Calculated properties

1. TiBe12 intermetallic [I4/mmm, tetragonal]: DFT (r2SCAN) formation enthalpy -0.15 eV/atom
2. nickel sulfide Ni3S4 [Fd-3m, cubic]: BEEF-vdW cell parameter a 9.530 angstrom; vs expt.: a = 9.48 Å